formula  symmetry  case  theory  remark  result
AlTa2C  P6_3/mmc  Cl bound to the Al vacancy, Cl next to 3 Ta, including the vacancy's formation, Cl taken from HCl with release of H2, removed Al referred to the pure element  PBEsol on rescaled r2SCAN geometries  not checked against measurements  solution energy E_sol excluding zero-point energy 3.23 eV; zero-point-corrected dissolution energy (zero-point term from r²SCAN) 3.24 eV
Al2Pt  Fm-3m  substitutional K impurity at the Pt site (K_Pt)  optB86b-vdW on r2SCAN geometries  not checked against measurements  K impurity formation energy, referenced to bulk K and bulk Pt 5.51 eV
additional iridium atom in the amorphous AlN matrix  -  charge +1, Fermi level at mid-gap, mean over cells' lowest sites  r2SCAN meta-GGA  not checked against measurements; a learned potential made the glass; the glass settled further in some cells  solution energy relative to bulk Ir 2.90 eV; solution energy referenced to the isolated Ir atom -4.21 eV
ZrB2  P6/mmm  substitutional Rh impurity at the Zr site (Rh_Zr), rich limits set by the pure elements or spontaneous vacancies, ignoring other compounds  optB86b-vdW on r2SCAN geometries  not checked against measurements; may not be converged with the cell's size  Rh impurity formation energy in the Zr-rich limit, referenced to bulk Rh 4.71 eV; Rh impurity formation energy in the B-rich limit, referenced to bulk Rh 1.55 eV
HfB2  P6/mmm  Mn on Hf's site, rich limits set by the pure elements or spontaneous vacancies, ignoring other compounds  optB86b-vdW on r2SCAN geometries  not checked against measurements; may not be converged with the cell's size  Mn impurity formation energy in the Hf-rich limit, referenced to bulk Mn 3.33 eV; Mn impurity formation energy in the B-rich limit, referenced to bulk Mn 0.20 eV
WC  P-6m2  substitutional Be impurity at the W site (Be_W), rich limits set by the pure elements or spontaneous vacancies, ignoring other compounds  optB86b-vdW on r2SCAN geometries  not checked against measurements; may not be converged with the cell's size  Be impurity formation energy in the W-rich limit, referenced to bulk Be 4.57 eV; Be impurity formation energy in the C-rich limit, referenced to bulk Be 4.08 eV
TaN  P-62m  C bound to the N vacancy, C next to 5 Ta, including the vacancy's formation, C taken from CH4 with release of H2, removed N referred to the pure element  r2SCAN meta-GGA  not checked against measurements  solution energy E_sol excluding zero-point energy 2.61 eV; solution energy E_sol including zero-point energy 2.07 eV
AlSc  Pm-3m  substitutional Y impurity at the Al site (Y_Al)  PBEsol on r2SCAN geometries  not checked against measurements  Y impurity formation energy, referenced to bulk Y and bulk Al 1.73 eV
TaSi2  P6_222  substitutional Re impurity at the Ta site (Re_Ta), rich limits set by the pure elements or spontaneous vacancies, ignoring other compounds  r2SCAN meta-GGA  not checked against measurements  Re impurity formation energy in the Ta-rich limit, referenced to bulk Re 0.82 eV; Re impurity formation energy in the Si-rich limit, referenced to bulk Re -0.56 eV
TiSi2  Fddd  substitutional Ca impurity at the Si site (Ca_Si), rich limits set by the pure elements or spontaneous vacancies, ignoring other compounds  RPBE on r2SCAN geometries  not checked against measurements  Ca impurity formation energy in the Ti-rich limit, referenced to bulk Ca 2.28 eV; Ca impurity formation energy in the Si-rich limit, referenced to bulk Ca 3.05 eV
ZrC  Fm-3m  substitutional Sb impurity at the C site (Sb_C), rich limits set by the pure elements or spontaneous vacancies, ignoring other compounds  optB86b-vdW on r2SCAN geometries  not checked against measurements  Sb impurity formation energy in the Zr-rich limit, referenced to bulk Sb 3.91 eV; Sb impurity formation energy in the C-rich limit, referenced to bulk Sb 5.10 eV
TiC  Fm-3m  N interstitial (N_i), most stable site, N taken from N2 gas  PBEsol on rescaled r2SCAN geometries  not checked against measurements; the lowest interstitial has a host atom off its site, which may take a high barrier to reach; in the undisturbed crystal it would dissolve less, bind to vacancies much more strongly and perhaps move faster  solution energy E_sol excluding zero-point energy 0.69 eV; zero-point-corrected dissolution energy (zero-point term from r²SCAN) 0.72 eV
a-GeO2  -  one N2 molecule, at one cell's lowest site, centred 3.13 Å from the nearest atom of the undisturbed glass, closest contact N to O 3.08 Å  r2SCAN on r2SCAN+rVV10 geometries  not checked against measurements; a learned potential made the glass  dissolution energy (referenced to the free gas, negative if favorable) -0.07 eV
Ta5N6  P6_3/mcm  substitutional La impurity at the Ta site (La_Ta), the lowest of the inequivalent sites  optB86b-vdW on r2SCAN geometries  not checked against measurements  La impurity formation energy, referenced to bulk La and bulk Ta 1.55 eV
Nb4N3  I4/mmm  substitutional Ir impurity at the N site (Ir_N), the lowest of the inequivalent sites  r2SCAN meta-GGA  not checked against measurements  Ir impurity formation energy, referenced to bulk Ir and N2 7.02 eV
Ta4N5  I4/m  interstitial Ni  RPBE on r2SCAN geometries  not checked against measurements  solution energy of Ni relative to bulk Ni 2.19 eV